Compound & Symmetry & Functional & Density-of-states mass of conduction electrons [mₑ] & Effective density of states in the conduction band at 300 K [cm^-3] & Energy separation to the next conduction band [eV] & Effective mass of a hole (m*_h) [mₑ] & m_h* (DOS) [mₑ] & N_v at 300 K [cm^-3] \\
\hline
orthorhombic Li2NdReN4 & Pmn2_1, no. 31 & DFT (r2SCAN) & 1.4 & 4.3e+19 & 0.07 & 1.1 & 1.5 & 4.5e+19 \\